* rutile SnO2 (P42/mnm), In on Sn's site next to In on Sn's site, charge 0, spin 1, about Cs symmetry, nucleus: Sn with 6 O at 2.01 to 2.18 Å, 3.96 Å from the atom with the most spin: PBEsol on HSE06 geometries (remark: not a gapped ground state in this method; the isotropic part lacks core polarization) isotropic ¹¹⁹Sn hyperfine coupling a 72.2 MHz, axial ¹¹⁹Sn hyperfine coupling b (A∥ = a + 2b) 1.56 MHz